{"compound": "α-In2Se3-type monolayer of In2SeTe2 (Te-In-Se-In-Te from the bottom)", "system": "relaxed from a polar start, fourfold metal below and sixfold above", "method": "r²SCAN+rVV10", "remark": "not checked against measurements", "thickness t between the top and bottom planes of atoms [Å]": 7.00, "signed height of the middle anion over the average metal z [Å]": 0.452, "vertical 2D polarization (up is positive) [pC/m]": -9.93, "electrostatic potential jump across the slab, top minus bottom vacuum [V]": -1.122}
{"compound": "single NbOI2-type layer of TaOClBr placed with Cl at the top and Br at the bottom", "system": "relaxed from a polar start", "method": "r²SCAN+rVV10", "remark": "not checked against measurements; it has no polar well", "thickness t between the top and bottom planes of atoms [Å]": 4.08, "electrostatic potential jump across the slab, top minus bottom vacuum [V]": -0.435}